DFT results

With r2SCAN+rVV10, we obtain for an m-HfO2 (111) slab in vacuum (P21/c, 5 cation layers) (NH3 coverage of 1 per 49 Å² on each side) (remark: not checked against measurements) a mean bond length of O bound to 4 cations (at the surface) of 2.20 Å and a mean Bader charge of O bound to 4 cations (at the surface) of -1.34 e.
With r2SCAN+rVV10, we obtain for a free-standing (101) film of 5 cation layers cut from tetragonal (P42/nmc) ZrO2 (indexed on a 3.6 × 3.6 × 5.2 Å cell, with 1 × (O replaced by 2 F) on each face per 45 Å² cell) (remark: not checked against measurements) a mean bond length of O bound to 4 cations (at the surface) of 2.22 Å and a mean Bader charge of O bound to 4 cations (at the surface) of -1.34 e.